orthorhombic SrZn$_2$O$_3$ in Immm, No. 71
functional: PBEsol
cell volume per atom: 12.2 Å^3/atom